According to DFT (r2SCAN), Hf5CoZn4 (space group #123) has an incompressibility of 133 GPa. At the DFT (r2SCAN) level, CaMg2Hf9O3 (space group #164) shows a formation energy of -0.88 eV/atom. At the DFT (LDA) level, Ti2W2N3 (space group #139) (remark: doubtful: it includes the strain energy of another functional's geometry) shows a formation energy of -1.36 eV/atom. At the DFT-PBEsol level, TaNb (space group #25) shows a formation energy of 0.00 eV/atom.